With MS-PBEl, we obtain for tetragonal Y2SiS (I41/amd) a density of states within about 0.2 eV of the Fermi energy of 0.172 states/eV per atom.